Dy2O3 [Ia-3], point defect Se_O by DD-RSH-CAM (remark: a further charge may be stable; the carriers may be the host's own; a charge may not be stable) => highest stable charge 6 e
reaction SiH3N(CH3)2* → N(CH3)2* + SiH3* on Ni/Si-terminated NiSi(111) precovered with 1.9 (EtCp) per nm², lateral cell area: 1.54 nm² by harmonic transition-state theory on r2SCAN+rVV10//rev-vdW-DF2 (remark: the same calculation in rev-vdW-DF2 missed its lab check on clean surfaces' barriers; any barrier to entering the layer is left out; may be too fast, as any rise to the separated fragments isn't counted) => log10 of the reaction probability per collision from the gas (300 °C, if the layer doesn't block it) -1.1